Compound  Space group  System  Method  Result  expt.
Mg3CuO4  Pm-3m, cubic  on the lattice of Mg3CdO4  HSE06  maximum site-projected spin moment 0.110 μB  -
4H-SnS2  -  -  PET-OMAD-S+D3(BJ) (machine-learned potential)  heat of formation -0.60 eV per atom  SnS2 (P-3m1): formation enthalpy = -40 kcal/mol, or -0.578 eV/atom (298 K)